Computed values

* gaseous CH3CH2OSi(O)(OCH2CH3)CH2CH2CH2NH2: ωB97M-V//ωB97X-D3(BJ) (remark: not checked against measurements) adiabatic ionization energy (rearranged cation) 4.12 eV
* gaseous Htfac, name: trifluoroacetylacetone (enol): B2GP-PLYP-D3(BJ)//ωB97X-D3(BJ) (remark: not checked against measurements) adiabatic ionization energy (rearranged cation) 9.43 eV, vertical electron affinity EA_v 0.15 eV, first VDE of the corresponding monoanion 1.10 eV
* gaseous GaH(NMe2)2, name: bis(dimethylamido)hydridogallium: ωB97M-V//ωB97X-D3(BJ) (remark: not checked against measurements) IP_ad 7.47 eV
* gaseous B(SiMe3)Cl, name: chloro(trimethylsilyl)boron: ωB97M-V//ωB97X-D3(BJ) (remark: not checked against measurements) IP_ad 6.16 eV
* gaseous NClBr2, name: dibromochloroamine: PBE0-D3(BJ)//ωB97X-D3(BJ) (remark: not checked against measurements) IP_ad 9.04 eV, vertical electron affinity EA_v 1.63 eV, EA_adiab 2.63 eV, first VDE of the corresponding monoanion 3.41 eV
* gaseous GaCl2Br, name: bromodichlorogallium: ωB97M-V//ωB97X-D3(BJ) (remark: not checked against measurements) IP_ad 10.81 eV, vertical electron affinity EA_v 0.54 eV, EA_adiab 1.96 eV, first VDE of the corresponding monoanion 3.22 eV
* gaseous Ta(NEt)H2, name: (ethylimido)dihydridotantalum: ωB97M-V//ωB97X-D3(BJ) (remark: not checked against measurements) IP_ad 7.06 eV
* gaseous RuF(CO), name: carbonylfluororuthenium: CCSD(T)//ωB97X-D3(BJ) (remark: not checked against measurements; a ground state's spin is unsure) IP_ad 8.84 eV
* gaseous VS2, name: vanadium disulfide: r²SCAN-D4//ωB97X-D3(BJ) (remark: not checked against measurements) adiabatic ionization energy (rearranged cation) 7.91 eV, vertical electron affinity EA_v 2.30 eV, EA_adiab 2.56 eV
* gaseous CuH2, name: copper dihydride: PBE0-D3(BJ)//ωB97X-D3(BJ) (remark: not checked against measurements; the double hybrid and the other functionals disagree) adiabatic ionization energy (rearranged cation) 6.82 eV, vertical electron affinity EA_v 1.50 eV, EA_adiab 2.37 eV
* gaseous Si2, name: disilicon: ωB97M-V//ωB97X-D3(BJ) IP_ad 7.82 eV, EA_adiab 1.88 eV
* gaseous GaMe2Cl, name: chlorodimethylgallium: ωB97M-V//ωB97X-D3(BJ) (remark: not checked against measurements) IP_ad 9.41 eV, EA_adiab 0.40 eV, first VDE of the corresponding monoanion 1.44 eV
* gaseous PtI2, name: platinum diiodide: r²SCAN-D4//ωB97X-D3(BJ) (remark: not checked against measurements; the ion may have a lower form) IP_ad 9.32 eV
* gaseous MnBr(CO)4, name: bromotetracarbonylmanganese: ωB97M-V//ωB97X-D3(BJ) (remark: not checked against measurements; far from the other functionals) IP_ad 7.32 eV
* gaseous BEt, name: ethylboron: r²SCAN-D4//ωB97X-D3(BJ) (remark: not checked against measurements) adiabatic ionization energy (rearranged cation) 7.98 eV
* gaseous (CH3)2SiOSi(CH3)2OCH3: ωB97M-V//ωB97X-D3(BJ) (remark: not checked against measurements) adiabatic ionization energy (rearranged cation) 4.64 eV